Computed values

InGaSSe (space group R3m), sheet, 3 layers
functional: rSCAN
remark: doubtful
electron affinity: 4.62 eV

wurtzite GaP (10-10) (space group P63mc), 13.3 Å thick
functional: DFT (LDA)
electron affinity: 4.08 eV
observed: GaP (cubic, F-43m): electron affinity = 3.8 eV